Simulation summary

HISS gives the orthorhombic AgAsS (001) surface (Pnma, no. 62) (14.8 Å thick) (remark: doubtful: it includes the strain energy of another functional's geometry) a surface energy σ of 1.01 J/m2. LDA gives the rhombohedral LiSnS2 (10-10) surface (R-3m, no. 166) (4.3 Å thick) (remark: doubtful: it includes the strain energy of another functional's geometry) a surface energy σ of 0.46 J/m2. PBEsol+SOC gives the (111) surface of Co (Fm-3m) (6.0 Å film) a surface energy σ of 2.53 J/m2. When Co (Fm-3m) is measured, the mean surface energy is 2.282 J/m² (high temperature, near melting point). r²SCAN+rVV10 predicts that the (100) surface of SrRuSi2 (P21/m) (9.0 Å film) has an electronic density of states near the Fermi level (within about 0.2 eV) of 0.385 states/eV per atom. BEEF-vdW predicts that W substituting for Cr in VCr4Al (F-43m) (1 in 16) has an electronic density of states near the Fermi level (within about 0.4 eV) of 0.673 states/eV per atom. r²SCAN+SOC predicts that tetragonal Sc3RuPt2 (P4/mmm, no. 123) has a formation energy of -1.13 eV/atom. HSE06 gives monoclinic PbBiO2Cl (P2_1/m, no. 11) a cell length a of 5.648 Å, a b of 5.581 Å and a lattice constant c of 6.904 Å. r²SCAN+D3(BJ)-ATM predicts that β-BiNbO4 has a formation energy of -2.32 eV/atom. PBEsol gives orthorhombic TiWMoCo5 (Amm2, no. 38) a cell length a of 4.145 Å, a b of 5.179 Å, a lattice constant c of 8.877 Å, a crystal density of 10.85 g cm⁻³, a mean distance to the closest neighbouring atom of 2.459 Å and a mean Mo–neighbor distance (12 nearest neighbors) of 2.582 Å. PBEsol gives Ru2NiCu (P4/mmm) a formation energy of 0.26 eV/atom. HSE06 gives the (100) surface of CoNi2Au3Sn6 (C2/m) (12.7 Å film) a work function Φ of 4.60 eV. r²SCAN predicts that the rhombohedral SrCa2MgAu4 (10-10) surface (R-3m, no. 166) (7.2 Å thick) has a surface energy σ of 0.74 J/m2.